Simulation summary

DFT (r2SCAN) run on Ti on Ru's site in amorphous Ru80P20, mean over sites (remark: not checked against measurements; a learned potential made the glass) finished: substitution energy (against bulk Ti and bulk Ru) = -1.91 eV
rev-vdW-DF2 run on single Ge_Ir defect on a site 4.6 Å under the stepped (211) surface of Ir (remark: this method missed its lab check on pure metals) finished: substitution energy (Ge taken from solid Ge, Ir returned to solid Ir) = 0.62 eV
RPBE on rescaled rev-vdW-DF2 geometries run on Sn_Pd defect 3.9 Å below the Pd(100) surface (remark: the same calculation in rev-vdW-DF2 missed its lab check on pure metals) finished: substitution energy (Sn taken from solid α-Sn, Pd returned to solid Pd) = -2.14 eV
RPBE on rescaled rev-vdW-DF2 geometries run on Si-terminated PtSi(011) slab with one P atom substituted for Si in its uppermost atomic plane, axis convention b < a < c (remark: the same calculation in rev-vdW-DF2 missed its lab check on pure metals) finished: substitution energy (P taken from gaseous PH3 minus 3/2 H2, Si returned to solid Si) = 0.09 eV, segregation energy (from the like site 5.1 Å deep, negative if this site is favored) = -1.03 eV
rev-vdW-DF2 run on substitutional N atom in the top layer of Mo(100), N displaced from the lattice site after relaxation (remark: this method missed its lab check on pure metals; metastable, as the impurity lies lower away from the site) finished: substitution energy (N taken from gaseous NH3 minus 3/2 H2, Mo returned to solid Mo) = -0.53 eV, segregation energy (from the like site 4.6 Å deep, negative if this site is favored) = -2.78 eV
RPBE on rescaled rev-vdW-DF2 geometries run on Sb in place of one Pt atom 4.6 Å below the Pt(111) surface (remark: the same calculation in rev-vdW-DF2 missed its lab check on pure metals) finished: substitution energy (Sb taken from gaseous SbH3 minus 3/2 H2, Pt returned to solid Pt) = -1.64 eV
rev-vdW-DF2 run on substitutional Ta atom in the topmost atomic layer of the stepped Ru(10-15) surface (remark: this method missed its lab check on pure metals) finished: substitution energy (Ta taken from solid Ta, Ru returned to solid Ru) = -0.96 eV, segregation energy (from the like site 3.9 Å deep, negative if this site is favored) = -0.09 eV
RPBE on rescaled rev-vdW-DF2 geometries run on one Pt atom replacing one Si atom 1.9 Å under the Si-terminated (10-12) face of NbSi2 (remark: the same calculation in rev-vdW-DF2 missed its lab check on pure metals) finished: substitution energy (Pt taken from solid Pt, Si returned to solid Si) = 0.66 eV, segregation energy (from the like site 4.1 Å deep, negative if this site is favored) = -0.40 eV
r2SCAN+rVV10 on rescaled rev-vdW-DF2 geometries run on one chlorine atom incorporated on the molybdenum sublattice of Mo3Si at 4.1 Å below the silicon-terminated (110) face (remark: the same calculation in rev-vdW-DF2 missed its lab check on pure metals) finished: substitution energy (Cl taken from gaseous HCl minus ½ H2, Mo returned to solid Mo) = 4.63 eV
RPBE on rescaled rev-vdW-DF2 geometries run on Ag in place of one Ir atom 2.3 Å below the Al/Ir-terminated IrAl(110) surface (remark: the same calculation in rev-vdW-DF2 missed its lab check on pure metals) finished: substitution energy (Ag taken from solid Ag, Ir returned to solid Ir) = 1.69 eV, segregation energy (from the like site 4.4 Å deep, negative if this site is favored) = -0.55 eV
rev-vdW-DF2 run on molybdenum incorporated at one Si lattice site 2.5 Å beneath the Si-terminated (112) surface of WSi2 (tetragonal) (remark: this method missed its lab check on pure metals) finished: substitution energy (Mo taken from solid Mo, Si returned to solid Si) = 1.76 eV, segregation energy (from the like site 4.4 Å deep, negative if this site is favored) = -0.29 eV
RPBE on rescaled rev-vdW-DF2 geometries run on Ga in place of one Ni atom 1.7 Å below the Ni/Si-terminated NiSi(111) surface, axes b < a < c (remark: the same calculation in rev-vdW-DF2 missed its lab check on pure metals; metastable, as the impurity lies lower away from the site) finished: substitution energy (Ga taken from gaseous GaH3 minus 3/2 H2, Ni returned to ferromagnetic solid Ni) = 0.67 eV, segregation energy (from the like site 4.0 Å deep, negative if this site is favored) = -0.44 eV